Calculated properties

[HSE06, of the electrons alone, at long wavelengths] Na2TiTeO6 (R3): optical birefringence = 0.304, RI = 1.823
[r2SCAN] Pt3B2 (P63/mmc, No. 194), spin-paired calculation: calculated band-gap energy = 0.0 eV